DFT results

A neutral Pd vacancy in Zr3Pd4 (space group R-3) (site 3a at 0 0 0, Pd-rich) was studied in r²SCAN, where its formation energy before geometry optimization equals 1.64 eV and its change in total magnetic moment equals 0.0 μ_B.
Within r²SCAN, a neutral barium-site vacancy ($\mathrm{V_{Ba}}$) in Cu$_3$NdBa$_2$O$_6$ (space group P4/mmm) (Ba-rich) is found to have a formation energy before geometry optimization of 7.89 eV and a net magnetic moment change without the 4f contribution of 0.0 μ_B.
A neutral P vacancy in fibrous red P (space group P-1) (site 2i at 0.04 0.95 0.42, P-rich) was studied in r2SCAN+rVV10, where its formation energy before geometry optimization equals 2.79 eV and its change in total magnetic moment equals 1 μ_B.
Within r²SCAN, a neutral Ca vacancy in K2NiF4-type Ca2SiO4 (space group I4/mmm) (Ca-rich) is found to have a formation energy before geometry optimization of 10.20 eV and a change in total magnetic moment of 0.0 μ_B.
A neutral titanium vacancy defect (VTi) in Ti$_{5}$CuSb$_{3}$ (space group P6$_{3}$/mcm) (6g site at (0.27, 0, 0.25), under Ti-rich conditions) was studied in r²SCAN, where its formation energy before geometry optimization equals 1.81 eV and its change in total magnetic moment equals 0.0 μ_B.
Within r²SCAN, a neutral Cu vacancy in CuZn2AlSe4 (space group I-42m) (Cu-rich) is found to have a formation energy before geometry optimization of 0.72 eV.
Within r²SCAN, a neutral cobalt vacancy defect (VCo) in Ta$_{4}$Co$_{2}$C (space group Fd-3m) (Co-rich chemical potentials) is found to have a formation energy before geometry optimization of 2.35 eV and a change in total magnetic moment of -1.9 μ_B.
A neutral lutetium vacancy defect (VLu) in Lu$_{4}$Hf$_{3}$O$_{12}$ (space group P-1) (Wyckoff 2i, x = 0.31, y = 0.13, z = 0.61, lutetium-rich growth) was studied in r²SCAN, where its formation energy before geometry optimization equals 15.61 eV and its change in total magnetic moment equals 1 μ_B.